Simulation summary

- the reaction TiCpCl3(g) + 7/4 N2H4(g) → TiN(s) + CpH(g) + 3/4 N2(g) + 3 HCl(g) + NH3(g): rev-vdW-DF2 (remark: this method missed its lab check, putting depositions too far uphill) ΔE_rxn (electronic) -0.17 eV, Gibbs free energy of reaction at 200 °C and 1 bar partial pressure of each gas -2.55 eV, Gibbs free energy of reaction at 300 °C and 1 bar partial pressure of each gas -2.94 eV, Gibbs free energy of reaction at 400 °C and 1 bar partial pressure of each gas -3.34 eV
- reaction Pt(acac)2(g) + 6 NH3(g) → Pt(s) + 6 HCN(g) + 4 CO(g) + 13 H2(g), acac: acetylacetonate: optB88-vdW//rev-vdW-DF2 (remark: this method missed its lab check, putting depositions too far uphill) ΔE_rxn (electronic) 17.20 eV, Gibbs free energy of reaction at 200 °C and 1 bar partial pressure of each gas 3.46 eV, Gibbs free energy of reaction at 300 °C and 1 bar partial pressure of each gas 1.26 eV, Gibbs free energy of reaction at 400 °C and 1 bar partial pressure of each gas -0.95 eV
- the reaction Ni(CH2CHCH2)Cp(g) + 5 AlH3(N(CH3)3)(g) → NiAl3(s) + AlH2(CH2CHCH2)(g) + AlCp(g) + 5 N(CH3)3(g) + 13/2 H2(g): rev-vdW-DF2 (remark: this method missed its lab check, putting depositions too far uphill) ΔE_rxn (electronic) -0.56 eV, Gibbs free energy of reaction at 200 °C and 1 bar partial pressure of each gas -5.35 eV, Gibbs free energy of reaction at 300 °C and 1 bar partial pressure of each gas -6.28 eV, Gibbs free energy of reaction at 400 °C and 1 bar partial pressure of each gas -7.20 eV
- overall reaction 5 TiF4(g) + 24 SiH2Cl2(g) → Ti5Si3(s) + 5 SiF4(g) + 16 SiHCl3(g) + 16 H2(g): r2SCAN+rVV10//rev-vdW-DF2 (remark: this method missed its lab check, putting depositions too far uphill) ΔE_rxn (electronic) -5.82 eV, Gibbs free energy of reaction at 200 °C and 1 bar partial pressure of each gas -8.36 eV, Gibbs free energy of reaction at 300 °C and 1 bar partial pressure of each gas -8.78 eV, Gibbs free energy of reaction at 400 °C and 1 bar partial pressure of each gas -9.26 eV
- reaction 3/2 ScCp2Cl(g) + SiH4(g) → ScSi(s) + 1/2 ScCl3(g) + 3 CpH(g) + 1/2 H2(g): rev-vdW-DF2 (remark: this method missed its lab check, putting depositions too far uphill) ΔE_rxn (electronic) 2.43 eV, Gibbs free energy of reaction at 200 °C and 1 bar partial pressure of each gas 1.38 eV, Gibbs free energy of reaction at 300 °C and 1 bar partial pressure of each gas 1.15 eV, Gibbs free energy of reaction at 400 °C and 1 bar partial pressure of each gas 0.92 eV
- the reaction MoCl5(g) + 5/3 Al(CH3)3(g) → Mo(s) + 5/3 AlCl3(g) + 5/2 C2H6(g): optB88-vdW//rev-vdW-DF2 (remark: this method missed its lab check, putting depositions too far uphill) ΔE_rxn (electronic) -5.70 eV, Gibbs free energy of reaction at 200 °C and 1 bar partial pressure of each gas -5.91 eV, Gibbs free energy of reaction at 300 °C and 1 bar partial pressure of each gas -5.98 eV, Gibbs free energy of reaction at 400 °C and 1 bar partial pressure of each gas -6.04 eV
- the reaction Ir(hfac)(CO)2(g) + CH3OH(g) + 7/2 O2(g) → Ir(s) + 3 CF2O(g) + 3 CO2(g) + 2 CO(g) + 3/2 H2(g) + H2O(g), hfac: hexafluoroacetylacetonate: optB88-vdW//rev-vdW-DF2 (remark: this method missed its lab check, putting depositions too far uphill) ΔE_rxn (electronic) -12.53 eV, Gibbs free energy of reaction at 200 °C and 1 bar partial pressure of each gas -16.43 eV, Gibbs free energy of reaction at 300 °C and 1 bar partial pressure of each gas -17.14 eV, Gibbs free energy of reaction at 400 °C and 1 bar partial pressure of each gas -17.85 eV
- reaction W((CH3)3CN)2(N(CH3)2)2(g) → W(s) + 2 CH3C(CH2)CH3(g) + 4 HCN(g) + 5 H2(g): rev-vdW-DF2 (remark: this method missed its lab check, putting depositions too far uphill) ΔE_rxn (electronic) 9.33 eV, Gibbs free energy of reaction at 200 °C and 1 bar partial pressure of each gas 0.96 eV, Gibbs free energy of reaction at 300 °C and 1 bar partial pressure of each gas -0.47 eV, Gibbs free energy of reaction at 400 °C and 1 bar partial pressure of each gas -1.91 eV
- reaction Cu(P(CH3)3)Cp(g) + 1/2 chd(g) → Cu(s) + 1/2 C6H6(g) + CpH(g) + P(CH3)3(g), chd: 1,3-cyclohexadiene: RPBE//rev-vdW-DF2 (remark: this method missed its lab check, putting depositions too far uphill) ΔE_rxn (electronic) -0.50 eV, Gibbs free energy of reaction at 200 °C and 1 bar partial pressure of each gas -1.17 eV, Gibbs free energy of reaction at 300 °C and 1 bar partial pressure of each gas -1.29 eV, Gibbs free energy of reaction at 400 °C and 1 bar partial pressure of each gas -1.41 eV
- the reaction Zr(N(CH3)2)3Cp(g) + 2 [Al(N(CH3)2)3]2(g) → ZrAl3(s) + AlCp(g) + 15 CH3NCH2(g) + 15/2 H2(g): rev-vdW-DF2 (remark: this method missed its lab check, putting depositions too far uphill) ΔE_rxn (electronic) 26.10 eV, Gibbs free energy of reaction at 200 °C and 1 bar partial pressure of each gas 8.21 eV, Gibbs free energy of reaction at 300 °C and 1 bar partial pressure of each gas 5.07 eV, Gibbs free energy of reaction at 400 °C and 1 bar partial pressure of each gas 1.92 eV
- reaction Ni(tmeda)Cl2(g) + chd(g) → Ni(s) + tmeda(g) + C6H6(g) + 2 HCl(g), chd: 1,3-cyclohexadiene, tmeda: tetramethylethylenediamine: r2SCAN+rVV10//rev-vdW-DF2 (remark: this method missed its lab check, putting depositions too far uphill) ΔE_rxn (electronic) 1.28 eV, Gibbs free energy of reaction at 200 °C and 1 bar partial pressure of each gas -0.45 eV, Gibbs free energy of reaction at 300 °C and 1 bar partial pressure of each gas -0.74 eV, Gibbs free energy of reaction at 400 °C and 1 bar partial pressure of each gas -1.04 eV
- reaction Ru(Me-amd)2(CO)2(g) + 1/2 CH3OH(g) → Ru(s) + 4 HCN(g) + 5/2 CO(g) + 4 CH4(g), Me-amd: N,N'-dimethylacetamidinate: rev-vdW-DF2 (remark: this method missed its lab check, putting depositions too far uphill) ΔE_rxn (electronic) 5.99 eV, Gibbs free energy of reaction at 200 °C and 1 bar partial pressure of each gas -1.07 eV, Gibbs free energy of reaction at 300 °C and 1 bar partial pressure of each gas -2.36 eV, Gibbs free energy of reaction at 400 °C and 1 bar partial pressure of each gas -3.65 eV
- reaction Ti(CH3)2Cp2(g) + Si2H6(g) → TiSi2(s) + 4 CH3CCH(g) + 3 H2(g): RPBE//rev-vdW-DF2 (remark: this method missed its lab check, putting depositions too far uphill) ΔE_rxn (electronic) 4.86 eV, Gibbs free energy of reaction at 200 °C and 1 bar partial pressure of each gas 0.91 eV, Gibbs free energy of reaction at 300 °C and 1 bar partial pressure of each gas 0.17 eV, Gibbs free energy of reaction at 400 °C and 1 bar partial pressure of each gas -0.57 eV
- reaction Mo((CH3)3CN)2(N(CH3)2)2(g) + 2 SiCl4(g) + 2 H2(g) → MoSi2(s) + 2 CH3C(CH2)CH3(g) + 2 CH3NCH2(g) + N2(g) + 8 HCl(g): r2SCAN+rVV10//rev-vdW-DF2 (remark: this method missed its lab check, putting depositions too far uphill) ΔE_rxn (electronic) 9.18 eV, Gibbs free energy of reaction at 200 °C and 1 bar partial pressure of each gas 2.64 eV, Gibbs free energy of reaction at 300 °C and 1 bar partial pressure of each gas 1.44 eV, Gibbs free energy of reaction at 400 °C and 1 bar partial pressure of each gas 0.23 eV
- reaction 2 Ni(CH2CHCH2)Cp(g) + 7 Al(CH3)3(g) + 17/2 H2(g) → Ni2Al3(s) + 2 Al(CH2CHCH2)(CH3)2(g) + 2 AlCp(g) + 17 CH4(g): r2SCAN+rVV10//rev-vdW-DF2 (remark: this method missed its lab check, putting depositions too far uphill) ΔE_rxn (electronic) -14.65 eV, Gibbs free energy of reaction at 200 °C and 1 bar partial pressure of each gas -13.74 eV, Gibbs free energy of reaction at 300 °C and 1 bar partial pressure of each gas -13.85 eV, Gibbs free energy of reaction at 400 °C and 1 bar partial pressure of each gas -13.89 eV
- the reaction Ru(tmm)(CO)3(g) + Al(CH3)3(g) → RuAl(s) + 2 CH3CCH(g) + 3 CO(g) + 3/2 H2(g) + CH4(g), tmm: trimethylenemethane: r2SCAN+rVV10//rev-vdW-DF2 (remark: this method missed its lab check, putting depositions too far uphill) ΔE_rxn (electronic) 4.71 eV, Gibbs free energy of reaction at 200 °C and 1 bar partial pressure of each gas 0.69 eV, Gibbs free energy of reaction at 300 °C and 1 bar partial pressure of each gas -0.04 eV, Gibbs free energy of reaction at 400 °C and 1 bar partial pressure of each gas -0.77 eV
- reaction Ti(C6H6)2(g) + 3/2 SiH3Cl(g) → TiSi(s) + 2 C6H6(g) + 1/2 SiHCl3(g) + 2 H2(g): RPBE//rev-vdW-DF2 (remark: this method missed its lab check, putting depositions too far uphill) ΔE_rxn (electronic) -1.98 eV, Gibbs free energy of reaction at 200 °C and 1 bar partial pressure of each gas -3.07 eV, Gibbs free energy of reaction at 300 °C and 1 bar partial pressure of each gas -3.28 eV, Gibbs free energy of reaction at 400 °C and 1 bar partial pressure of each gas -3.50 eV
- the reaction Rh(C2H4)2(acac)(g) + 47/4 O2(g) → Rh(s) + 9 CO2(g) + 15/2 H2O(g), acac: acetylacetonate: r2SCAN+rVV10//rev-vdW-DF2 (remark: this method missed its lab check, putting depositions too far uphill) ΔE_rxn (electronic) -48.60 eV, Gibbs free energy of reaction at 200 °C and 1 bar partial pressure of each gas -50.58 eV, Gibbs free energy of reaction at 300 °C and 1 bar partial pressure of each gas -51.05 eV, Gibbs free energy of reaction at 400 °C and 1 bar partial pressure of each gas -51.51 eV
- reaction Ti(CH3CH(CH3)O)4(g) + 9/2 [AlH(CH3)2]2(g) → Al3Ti(s) + 6 AlH2(CH3)(g) + 4 CH3C(CH3)O(g) + 4 CH3CHCH2(g) + 13/2 H2(g): RPBE//rev-vdW-DF2 (remark: this method missed its lab check, putting depositions too far uphill) ΔE_rxn (electronic) 15.62 eV, Gibbs free energy of reaction at 200 °C and 1 bar partial pressure of each gas 3.59 eV, Gibbs free energy of reaction at 300 °C and 1 bar partial pressure of each gas 1.50 eV, Gibbs free energy of reaction at 400 °C and 1 bar partial pressure of each gas -0.57 eV
- reaction Sc(Me-amd)Cp2(g) + 27/5 Al(CH3CH(CH2)CH3)3(g) → Al3Sc(s) + 12/5 AlCp(g) + 81/5 CH3C(CH2)CH3(g) + 2 HCN(g) + 53/5 H2(g), Me-amd: N,N'-dimethylacetamidinate: rev-vdW-DF2 (remark: this method missed its lab check, putting depositions too far uphill) ΔE_rxn (electronic) 19.41 eV, Gibbs free energy of reaction at 200 °C and 1 bar partial pressure of each gas -0.87 eV, Gibbs free energy of reaction at 300 °C and 1 bar partial pressure of each gas -4.44 eV, Gibbs free energy of reaction at 400 °C and 1 bar partial pressure of each gas -8.01 eV
- reaction 2 Ru(Me-amd)2(CO)2(g) + 3 SiH4(g) → Ru2Si3(s) + 4 CH3NCCH2(g) + 4 HCN(g) + 4 CO(g) + 12 H2(g), Me-amd: N,N'-dimethylacetamidinate: r2SCAN+rVV10//rev-vdW-DF2 (remark: this method missed its lab check, putting depositions too far uphill) ΔE_rxn (electronic) 15.87 eV, Gibbs free energy of reaction at 200 °C and 1 bar partial pressure of each gas 1.01 eV, Gibbs free energy of reaction at 300 °C and 1 bar partial pressure of each gas -1.60 eV, Gibbs free energy of reaction at 400 °C and 1 bar partial pressure of each gas -4.23 eV
- reaction Co(acac)2(g) + Si2H6(g) → CoSi2(s) + 2 CH3CCH(g) + 2 HCHO(g) + 2 CO(g) + 4 H2(g), acac: acetylacetonate: r2SCAN+rVV10//rev-vdW-DF2 (remark: this method missed its lab check, putting depositions too far uphill) ΔE_rxn (electronic) 7.86 eV, Gibbs free energy of reaction at 200 °C and 1 bar partial pressure of each gas 1.53 eV, Gibbs free energy of reaction at 300 °C and 1 bar partial pressure of each gas 0.39 eV, Gibbs free energy of reaction at 400 °C and 1 bar partial pressure of each gas -0.75 eV
- reaction HfI4(g) + 7/3 SiH3CH3(g) → HfSi(s) + 4/3 SiI3CH3(g) + 3 H2(g) + CH4(g): RPBE//rev-vdW-DF2 (remark: this method missed its lab check, putting depositions too far uphill) ΔE_rxn (electronic) 0.52 eV, Gibbs free energy of reaction at 200 °C and 1 bar partial pressure of each gas -0.31 eV, Gibbs free energy of reaction at 300 °C and 1 bar partial pressure of each gas -0.47 eV, Gibbs free energy of reaction at 400 °C and 1 bar partial pressure of each gas -0.65 eV
- the reaction Co(iPr-amd)2(g) + 24 N2O(g) → Co(s) + 12 CO2(g) + 4 HCN(g) + 15 H2(g) + 24 N2(g), iPr-amd: N,N'-diisopropylacetamidinate: r2SCAN+rVV10//rev-vdW-DF2 (remark: this method missed its lab check, putting depositions too far uphill) ΔE_rxn (electronic) -43.87 eV, Gibbs free energy of reaction at 200 °C and 1 bar partial pressure of each gas -68.22 eV, Gibbs free energy of reaction at 300 °C and 1 bar partial pressure of each gas -72.38 eV, Gibbs free energy of reaction at 400 °C and 1 bar partial pressure of each gas -76.62 eV
- the reaction Co(tmeda)Cl2(g) + 5/3 AlI3(g) → CoAl(s) + 2/3 AlCl3(g) + 1/2 C2H4(g) + 2 HCN(g) + 5/2 I2(g) + 3 CH4(g), tmeda: tetramethylethylenediamine: optB88-vdW//rev-vdW-DF2 (remark: this method missed its lab check, putting depositions too far uphill) ΔE_rxn (electronic) 3.92 eV, Gibbs free energy of reaction at 200 °C and 1 bar partial pressure of each gas -0.77 eV, Gibbs free energy of reaction at 300 °C and 1 bar partial pressure of each gas -1.63 eV, Gibbs free energy of reaction at 400 °C and 1 bar partial pressure of each gas -2.48 eV
- reaction Ni(dmap)2(g) + 3/2 [Al(CH3)2Cl]2(g) → NiAl(s) + 1/2 Al(dmap)(CH3)2(g) + 3/2 Al(dmap)Cl2(g) + 5 CH3(g), dmap: 1-dimethylamino-2-propoxide: optB88-vdW//rev-vdW-DF2 (remark: this method missed its lab check, putting depositions too far uphill) ΔE_rxn (electronic) 5.55 eV, Gibbs free energy of reaction at 200 °C and 1 bar partial pressure of each gas 1.94 eV, Gibbs free energy of reaction at 300 °C and 1 bar partial pressure of each gas 1.29 eV, Gibbs free energy of reaction at 400 °C and 1 bar partial pressure of each gas 0.65 eV